LiFePb2O6 [I4/m] by r2SCAN -> reflectivity R(λ = 589 nm) 33.34 %, refractive index n (λ = 589 nm) 2.613, k at 589 nm 1.620, refractive index n (λ = 193 nm) 1.757, k at 193 nm 1.390
NbAl3 [Pmm2] by MVS -> reflectivity R(λ = 589 nm) 53.30 %, refractive index n (λ = 589 nm) 4.454, k at 589 nm 2.899, refractive index n (λ = 193 nm) 1.210, k at 193 nm 2.763
rhombohedral LaAlO3, sheared by +1.5% between the [0001] and [11-20] axes by HSE06+BSE -> reflectivity R(λ = 589 nm) 13.42 %, refractive index n (λ = 589 nm) 2.156; vs observed: unstrained LaAlO3 (R-3c): refractive index 2 (single crystal, at 611 nm)
HfSe3 [P21/m], -3% biaxial strain in the (001) plane, other dimensions held by r2SCAN+D3(BJ) (remark: doubtful: the smearing may have much effect on the result) -> reflectivity R(λ = 589 nm) 34.53 %, refractive index n (λ = 589 nm) 3.365, k at 589 nm 1.226
ordered Zr0.5Ti1.5CoSi [Pm], same cell size and shape as ZrTi3Co2Ge2 by r2SCAN -> reflectivity R(λ = 589 nm) 55.95 %, refractive index n (λ = 589 nm) 3.381, k at 589 nm 3.392, refractive index n (λ = 193 nm) 1.644, k at 193 nm 2.022
NbV2C [Cmcm] by r2SCAN (remark: doubtful: two programs disagree under PBEsol) -> reflectivity R(λ = 589 nm) 53.56 %, k at 589 nm 3.076
Zr2MoGe2Si4 [C2], P = 6 GPa by PBEsol -> reflectivity R(λ = 589 nm) 49.30 %, k at 589 nm 2.285, refractive index n (λ = 193 nm) 1.641, k at 193 nm 3.320
Ba2LiAg3Sn4 [P-4m2] by r2SCAN -> reflectivity R(λ = 589 nm) 49.34 %, refractive index n (λ = 589 nm) 1.502, k at 589 nm 2.366, refractive index n (λ = 193 nm) 0.914, k at 193 nm 1.732
ScNiNS [P4/mmm] by r2SCAN -> reflectivity R(λ = 589 nm) 44.66 %, refractive index n (λ = 589 nm) 1.294, k at 589 nm 2.022, refractive index n (λ = 193 nm) 1.820, k at 193 nm 1.502
Ca2PbBiO6 [R3] by mTASK -> reflectivity R(λ = 589 nm) 9.060 %, refractive index n (λ = 589 nm) 1.813, k at 589 nm 0.247, refractive index n (λ = 193 nm) 1.353, k at 193 nm 0.855
CaYPd4Si2P2 [P4mm], uniaxial strain ∥ [110]: +3% by PBEsol -> reflectivity R(λ = 589 nm) 47.72 %, refractive index n (λ = 589 nm) 2.645, refractive index n (λ = 193 nm) 1.873, k at 193 nm 1.783
V6NiGa [Pm-3] by PBEsol -> reflectivity R(λ = 589 nm) 65.73 %, refractive index n (λ = 589 nm) 3.213, k at 589 nm 4.445, refractive index n (λ = 193 nm) 0.984, k at 193 nm 2.296
SrAu2GeTe4 [I222] by EV93 -> reflectivity R(λ = 589 nm) 42.82 %, refractive index n (λ = 589 nm) 4.037, k at 589 nm 1.694, refractive index n (λ = 193 nm) 1.218, k at 193 nm 2.002
In3Al3P5Sb [P3m1] by MS-B86bl -> reflectivity R(λ = 589 nm) 31.26 %, refractive index n (λ = 589 nm) 3.511, k at 589 nm 0.286, refractive index n (λ = 193 nm) 1.245, k at 193 nm 2.577
ZrSi2 [Cmcm], uniaxial strain ∥ [100]: +2.25% by MVS -> reflectivity R(λ = 589 nm) 52.25 %, refractive index n (λ = 589 nm) 4.038, k at 589 nm 2.906, refractive index n (λ = 193 nm) 1.926, k at 193 nm 2.787; vs observed: unstrained ZrSi2 (Cmcm): refractive index 3.544
MgPtGa [P-62m] by r2SCAN -> reflectivity R(λ = 589 nm) 74.26 %, refractive index n (λ = 589 nm) 2.065, k at 589 nm 4.764, refractive index n (λ = 193 nm) 1.000, k at 193 nm 1.734
TiAsS4 [P2/m] by r2SCAN -> reflectivity R(λ = 589 nm) 27.48 %, refractive index n (λ = 589 nm) 2.576, k at 589 nm 1.192, refractive index n (λ = 193 nm) 1.600, k at 193 nm 2.768
Al2GaSb2As [I4mm] by PBEsol -> reflectivity R(λ = 589 nm) 70.27 %, refractive index n (λ = 589 nm) 3.832, k at 589 nm 5.312, refractive index n (λ = 193 nm) 0.662, k at 193 nm 2.437
B2 ScRh [Pm-3m] by r2SCAN -> reflectivity R(λ = 589 nm) 54.35 %, k at 589 nm 2.733, refractive index n (λ = 193 nm) 1.106
La2PdAs2 [P6_3/mmc], P = 1.5 GPa by r2SCAN-L -> reflectivity R(λ = 589 nm) 36.67 %, refractive index n (λ = 589 nm) 3.307, k at 589 nm 1.530, refractive index n (λ = 193 nm) 1.636, k at 193 nm 2.130
ZrTaNb [P3m1], -3.6% (0001) biaxial strain by PBEsol -> reflectivity R(λ = 589 nm) 61.49 %, k at 589 nm 3.688, refractive index n (λ = 193 nm) 1.013, k at 193 nm 2.922
L12 TiAl3 [Pm-3m], (001) biaxial strain, ε∥ = +1.5%, ε⊥ = 0 by r2SCAN -> reflectivity R(λ = 589 nm) 50.59 %, refractive index n (λ = 589 nm) 3.424, k at 589 nm 2.854, refractive index n (λ = 193 nm) 0.866, k at 193 nm 3.217
Co2PdGeSi2 [P4/mmm] by LAK -> reflectivity R(λ = 589 nm) 53.06 %, refractive index n (λ = 589 nm) 2.647, k at 589 nm 3.043, refractive index n (λ = 193 nm) 2.459, k at 193 nm 2.716
ST12 Ge, (100) biaxial strain, ε∥ = +3%, ε⊥ = 0 by HSE06 -> reflectivity R(λ = 589 nm) 55.19 %, refractive index n (λ = 589 nm) 5.718, k at 589 nm 2.431, refractive index n (λ = 193 nm) 1.002, k at 193 nm 2.562; vs observed: unstrained Ge (diamond, Fd-3m): refractive index 4.02 (298 K)
K2CuAuBr6 [I4/mmm] by HSE06 (remark: doubtful: the result may have an error that comes from the set-up or the analysis) -> reflectivity R(λ = 589 nm) 32.92 %
CaZnCdSeO6 [R3] by HSE06+BSE -> reflectivity R(λ = 589 nm) 12.14 %, refractive index n (λ = 589 nm) 2.070
Co4AuSn5 [P4/mmm] by PBEsol -> reflectivity R(λ = 589 nm) 55.30 %, refractive index n (λ = 193 nm) 1.138
ordered Hf0.25Zr0.75O2 [I-42m] by HSE06 -> reflectivity R(λ = 589 nm) 13.72 %, refractive index n (λ = 589 nm) 2.176, k at 589 nm 0.000, refractive index n (λ = 193 nm) 2.990
PbSiO3 [Pmmn] by HSE06+BSE -> reflectivity R(λ = 589 nm) 14.66 %, refractive index n (λ = 589 nm) 2.241; vs observed: PbSiO3 (monoclinic): refractive index 1.961 (at 589 nm, single value)
SrGaP2O8 [C2/m] by OFR2 -> reflectivity R(λ = 589 nm) 3.413 %, refractive index n (λ = 589 nm) 1.405, k at 589 nm 0.186, refractive index n (λ = 193 nm) 2.013, k at 193 nm 0.054
orthorhombic MgSiN2 [Pna2_1] by HSE06+BSE -> reflectivity R(λ = 589 nm) 13.18 %, refractive index n (λ = 589 nm) 2.140
CaYSe2 [R-3m], (0001) biaxial strain, ε∥ = +4.5%, ε⊥ = 0 by r2SCAN -> reflectivity R(λ = 589 nm) 7.710 %, refractive index n (λ = 589 nm) 1.328, k at 589 nm 0.580, refractive index n (λ = 193 nm) 2.183, k at 193 nm 1.984